Calculated properties

formula	system	method	remark	result
clean copper (111) surface	reaction Ru(chd)(CO)3 → Ru(chd)(CO)2* + CO* (Ru(chd)(CO)3 = tricarbonyl(1,3-cyclohexadiene)ruthenium) at a full inhibitor layer of acetylacetone (enol) (bound by Hacac → C5H7O2* + ½ H2; 2.7 per nm²), less one molecule per cell,, 1.48 nm² cell	r2SCAN+rVV10	the inhibitors move aside, over an unknown barrier	Ru–C distance of the forming or breaking bond in the activated complex 2.49 Å; Ru–Cu distance of the forming or breaking bond in the activated complex 2.66 Å; C–Cu distance of the forming or breaking bond in the activated complex 1.89 Å
bare (100) face of TiN	reaction Ru(tmm)(CO)3 → Ru(tmm)(CO)2* + CO* (Ru(tmm)(CO)3 = tricarbonyl(trimethylenemethane)ruthenium) at a full inhibitor layer of 1,3-dimethylimidazol-2-ylidene (bound by IMe → C5H7N2* + ½ H2; 3.4 per nm²), 1.78 nm² cell	r2SCAN+rVV10	an unconfirmed saddle; its electronic state is in doubt	Ru–C distance of the forming or breaking bond in the activated complex 3.08 Å; C–Ti distance of the forming or breaking bond in the activated complex 2.84 Å
bare Ru(0001)	reaction Ru(tmm)(CO)3 → Ru(tmm)(CO)2* + CO* (Ru(tmm)(CO)3 = tricarbonyl(trimethylenemethane)ruthenium) at a full inhibitor layer of CF3C2H4SH (bound by CF3C2H4SH → C3H4SF3* + ½ H2; 5.7 per nm²), less one molecule per cell,, 1.57 nm² cell	r2SCAN+rVV10	the inhibitors move aside, over an unknown barrier; the reference layer relaxed to a lower form	TS Ru···C distance, shorter reacting contact 1.96 Å; longer of the two Ru-C distances involved in the reaction at the transition state 2.16 Å; reacting Ru-Ru distance at the TS 2.65 Å